DFT results

Q: What does r2SCAN give for La2MnCoSi2 (space group P-4m2)?
A: The calculated band gap Eg is 0.00 eV.

Q: What does PET-OMat-S (machine-learned potential) give for AlGa2Ta (space group #119)?
A: The minimum optical phonon frequency ω_min at the Γ point (imaginary modes negative) is 97.71 1/cm.

Task: estimate the PBEsol result for the (100) surface of epsilon-dititanium nitride (t_film = 9.8 Å).
Answer: vacuum work function 3.36 eV

In experiments on CuI (F-43m), the ionisation energy is 6 eV (photoemission threshold).
Q: What does PBE+D3 give for the (10-10) surface of wurtzite copper(I) iodide (t_film = 3.7 Å)?
A: The ionization potential (IP) is 4.47 eV.

Task: estimate the MACE-MPA-0 (machine-learned potential) result for the (010) surface of Ta2O5 (space group Pmmn) (6.6 Å film) (remark: doubtful).
Answer: E_surf 0.70 J m-2

Task: estimate the r2SCAN result for a neutral Br vacancy in BeBr2 (space group Ibam) (30-atom cell).
Answer: total spin moment ms of the cell 1 Bohr magnetons and max. atomic spin moment ms 0.168 Bohr magnetons

Q: What does vdW-DF-cx give for TaNbN2 (space group P-6m2) (remark: doubtful: it includes the strain energy of another functional's geometry)?
A: The ΔEf is -1.59 eV/atom.

Q: What does r2SCAN give for the (11-20) surface of SnSi4C3Ge2 (space group #160) (t_film = 5.3 Å)?
A: The vacuum work function is 4.63 eV.